Computed values

Task: estimate the r2SCAN on r2SCAN+rVV10 geometries result for a surface O atom (bonded to 2 Si, and to Al of the adsorbate; 0.9 Å below the adsorbate-free surface's top heavy atom) beside reacted AlMe2Cl (split into CH3AlCl (on O) and CH3 (on Si)) on a-SiO2 (4.1 F/nm²) (coverage 0.69 × 10¹⁴ cm⁻²) (remark: one small patch, and a learned potential made the glass; the surface is metastable, as it has a lower form; other products may be lower).
Answer: net Bader charge of the oxygen atom in the ground state -1.66 e and Bader charge on O in the core-hole state, including the charge of the hole -0.95 e

Task: estimate the r²SCAN result for the Mg_Al–V_O pair in sapphire (aluminum oxide) (defect charge of +1).
Answer: ⟨q_Bader⟩ over 3 O atoms at 2.9 Å from the defect centre -1.67 e, QTAIM charge of a single Al atom 2.9 Å away from the defect centre 2.48 e, QTAIM charge of a single O atom 3.0 Å away from the defect centre -1.67 e, QTAIM charge of a single Al atom 3.1 Å away from the defect centre 2.51 e, QTAIM charge of a single O atom 3.3 Å away from the defect centre -1.68 e and QTAIM charge of a single O atom 3.4 Å away from the defect centre -1.68 e

Task: estimate the r²SCAN result for the Sn_Hf–H_i pair in monoclinic hafnia (charge +1, atom: O with 1 H at 0.98 Å, 1 Sn at 2.17 Å and 2 Hf at 2.20 to 2.27 Å, 1.0 Å from the defect).
Answer: net Bader charge on O in the ground state -1.32 e and change in O Bader charge relative to the perfect crystal -0.03 e

Q: What does r²SCAN give for Ge on Ga's site next to interstitial O in β-Ga2O3 (C2/m) (charge -1, on the Ga site with 4 O at 1.84 to 1.87 Å, atom: O with 1 Ge at 1.81 Å, 2 Ga at 1.92 to 2.04 Å and 2 O at 2.30 to 2.33 Å, part of the defect)?
A: The net Bader charge on O in the ground state is -1.31 e.

Task: estimate the r2SCAN on r2SCAN+rVV10 geometries result for a surface O atom (bonded to H and Al; accepting an H bond from O; level with the surface's top heavy atom; one of 9 alike) of AlN(0001) surface with 3/4 of the topmost Al atoms terminated by OH and the remaining 1/4 by H2O (remark: the slab has an unscreened polarization field; the surface is metastable, as it has a lower form).
Answer: net Bader charge of the oxygen atom in the ground state -1.44 e, Bader charge on O in the core-hole state, including the charge of the hole -0.86 e and full span of initial-state O 1s XPS shifts within the set of like atoms (highest − lowest) 0.58 eV

Task: estimate the r2SCAN on r2SCAN+rVV10 geometries result for an O atom (in MoO2; bonded to Mo, and to Rh of the surface) of the adsorbed product of the step MoO2Cl* → MoO2* + Cl* (earlier: MoO2Cl2 dissociates at its bond to Cl) on bare Rh(111) (coverage 1.01 per nm²) (remark: the product may have lower forms).
Answer: net Bader charge of the oxygen atom in the ground state -0.89 e, Bader charge on O in the core-hole state, including the charge of the hole -0.65 e and adsorbate Bader electron gain in the core-hole state (overstates charge transfer) 0.88

Task: estimate the r2SCAN on r2SCAN+rVV10 geometries result for an O atom (bonded to C, and to Cu of the surface) of intact adsorbed acetone on clean Cu(111) (coverage 1.14 × 10¹⁴ cm⁻²).
Answer: net Bader charge of the oxygen atom in the ground state -1.19 e, Bader charge on O in the core-hole state, including the charge of the hole -0.76 e and adsorbate Bader electron gain in the core-hole state (overstates charge transfer) 0.79

Q: What does r2SCAN on r2SCAN+rVV10 geometries give for a surface O atom (bonded to 3 Zr, and to Si of the adsorbate; 0.7 Å below the adsorbate-free surface's top heavy atom) beside reacted Si(nPr)Cl3 (split into C3H7Cl2Si (on O and Zr) and Cl (on Zr)) on hydroxylated monoclinic ZrO2 (-111) facet with 4.5 μ-OH groups per nm² (coverage 0.75 × 10¹⁴ cm⁻²) (remark: other products may be lower)?
A: The net Bader charge of the oxygen atom in the ground state is -1.50 e and the Bader charge on O in the core-hole state, including the charge of the hole is -0.91 e.

Q: What does r²SCAN give for the In_Zn–Sn_Zn pair in wurtzite zinc oxide (defect charge of +1)?
A: The QTAIM charge of a single O atom 1.6 Å away from the defect centre is -1.27 e, the ⟨q_Bader⟩ over 2 O atoms at 2.6 Å from the defect centre is -1.27 e, the ⟨q_Bader⟩ over 2 O atoms at 2.8 Å from the defect centre is -1.28 e, the QTAIM charge of a single Zn atom 2.8 Å away from the defect centre is 1.26 e, the QTAIM charge of a single Zn atom 2.9 Å away from the defect centre is 1.26 e and the ⟨q_Bader⟩ over 2 O atoms at 3.4 Å from the defect centre is -1.27 e.

Q: What does r2SCAN on r2SCAN+rVV10 geometries give for a surface O atom (bonded to Ga, and to Si of the adsorbate; 0.1 Å above the adsorbate-free surface's top heavy atom) beside the adsorbed product of the step O-H* + SiH3(NiPr2) → O-SiH3* + HNiPr2 on OH-terminated amorphous InGaZnO4 (6.9 OH nm⁻²) (coverage 0.86 × 10¹⁴ cm⁻²) (remark: one small patch, and a learned potential made the glass; the surface is metastable, as it has a lower form; the product may have lower forms)?
A: The net Bader charge of the oxygen atom in the ground state is -1.48 e and the Bader charge on O in the core-hole state, including the charge of the hole is -0.83 e.

Q: What does r2SCAN on r2SCAN+rVV10 geometries give for a surface O atom (bonded to 3 Ti, and to Si of the adsorbate; 0.1 Å above the adsorbate-free surface's top heavy atom) beside the adsorbed product of the step O-H* + SiMe3(NMe2) → O-SiMe3* + HNMe2 on TiN(111), with a full layer of O in the places of the next N, and H on one O in three (coverage 1.08 per nm²) (remark: an idealized termination; the product may have lower forms)?
A: The net Bader charge of the oxygen atom in the ground state is -1.51 e and the Bader charge on O in the core-hole state, including the charge of the hole is -0.92 e.

Task: estimate the r²SCAN result for Hf on In's site next to interstitial O in bixbyite In2O3 (Ia-3) (charge +1, on the In site with 6 O at 2.13 to 2.23 Å, atom: O with 1 O at 1.48 Å, 1 Hf at 2.08 Å and 1 In at 2.13 Å, part of the defect).
Answer: net Bader charge on O in the ground state -0.68 e and change in O Bader charge relative to the perfect crystal 0.61 e

Q: What does r2SCAN on r2SCAN+rVV10 geometries give for an O atom (bonded to H and C) of intact adsorbed hexafluoroacetylacetone (enol) on bare Si(100), with buckled dimers (p(2×2)) (coverage 0.85 per nm²)?
A: The net Bader charge of the oxygen atom in the ground state is -1.16 e, the Bader charge on O in the core-hole state, including the charge of the hole is -0.72 e and the adsorbate Bader electron gain in the core-hole state (overstates charge transfer) is 0.23.

Q: What does r2SCAN on r2SCAN+rVV10 geometries give for an O atom (in C2F3O2; bonded to C; accepting 2 H bonds from O) of the adsorbed product of the step OH* + CF3COOH → O2CCF3* + H2O on MgO with a hydroxylated (111) face carrying bridging OH at an areal density of 13.1 nm⁻² (coverage 1.09 × 10¹⁴ cm⁻²) (remark: the product may have lower forms; less sure, as electrons probably drifted into a level that the hole pulls down)?
A: The Bader charge on O in the core-hole state, including the charge of the hole is -0.68 e and the adsorbate Bader electron gain in the core-hole state (overstates charge transfer) is 0.18.

Task: estimate the r2SCAN on r2SCAN+rVV10 geometries result for an O atom (in O2Ru; bonded to Ru, and to Ru of the surface) of reacted RuO4 (split into O2Ru (on Ru) and 2 × O (on Ru)) on Ru(0001) surface with a 1/4 ML p(2×2) oxygen adlayer in hcp hollow sites (coverage 0.99 × 10¹⁴ cm⁻²) (remark: other products may be lower).
Answer: net Bader charge of the oxygen atom in the ground state -0.78 e, Bader charge on O in the core-hole state, including the charge of the hole -0.60 e and adsorbate Bader electron gain in the core-hole state (overstates charge transfer) 0.87

Task: estimate the r²SCAN result for one additional O atom incorporated in an amorphous Ti35Si22N43 matrix (in one cell, at the most stable site, with nearby atoms Si 1.71, Ti 2.09, Ti 2.14, Ti 2.17, Ti 2.30 Å away) (remark: a most stable site has a host atom moved to another place, and a lower one may have been missed; a learned potential made the glass).
Answer: partial charge on oxygen from Bader analysis -1.53 e, est. partial vol. of O 4.5 Å^3 and maximum host-atom displacement (N atom) 3.19 Å

Task: estimate the r2SCAN on r2SCAN+rVV10 geometries result for an O atom (in OH; bonded to H, and to Si of the surface; donating an H bond to O) of reacted O3 (split into OH (with H from the slab, on Si) and HO2 (with H from the slab, on Si)) on H-terminated 4H-SiC(0001) (one H per surface Si) (coverage 1.02 × 10¹⁴ cm⁻²) (remark: other products may be lower).
Answer: net Bader charge of the oxygen atom in the ground state -1.45 e, Bader charge on O in the core-hole state, including the charge of the hole -1.03 e and adsorbate Bader electron gain in the core-hole state (overstates charge transfer) 0.21

Task: estimate the r2SCAN on r2SCAN+rVV10 geometries result for an O atom (bonded to 2 Si and Ti of the surface) of reacted O2 (split into 2 × O (on Si and Ti)) on clean C54 TiSi2(001) surface (coverage 0.64 × 10¹⁴ cm⁻²) (remark: the thin slab distorts; the surface is metastable, as it has a lower form; other products may be lower).
Answer: net Bader charge of the oxygen atom in the ground state -1.60 e, Bader charge on O in the core-hole state, including the charge of the hole -0.99 e and adsorbate Bader electron gain in the core-hole state (overstates charge transfer) 0.41

Task: estimate the r2SCAN on r2SCAN+rVV10 geometries result for an O atom (in ClMoO; bonded to Mo, and to 3 Mo of the surface) of reacted MoOCl4 (split into ClMoO (on Mo) and 3 × Cl (on Mo)) on clean Mo(110) (coverage 0.89 × 10¹⁴ cm⁻²) (remark: other products may be lower).
Answer: net Bader charge of the oxygen atom in the ground state -1.17 e, Bader charge on O in the core-hole state, including the charge of the hole -0.80 e and adsorbate Bader electron gain in the core-hole state (overstates charge transfer) 0.75

Task: estimate the r2SCAN on r2SCAN+rVV10 geometries result for an O atom (bonded to C, and to Ti of the surface) of intact adsorbed HCOOH on TiO2(101) (anatase, clean surface) (coverage 0.86 × 10¹⁴ cm⁻²).
Answer: net Bader charge of the oxygen atom in the ground state -1.24 e, Bader charge on O in the core-hole state, including the charge of the hole -0.71 e and adsorbate Bader electron gain in the core-hole state (overstates charge transfer) 0.16

Q: What does r2SCAN on r2SCAN+rVV10 geometries give for an O atom (bonded to C and Sn; one of 4 alike) of gaseous bis(acetylacetonato)tin (Sn(acac)2) (isolated molecule)?
A: The net Bader charge of the oxygen atom in the ground state is -1.23 e, the Bader charge on O in the core-hole state, including the charge of the hole is -0.74 e and the full span of initial-state O 1s XPS shifts within the set of like atoms (highest − lowest) is 0.33 eV.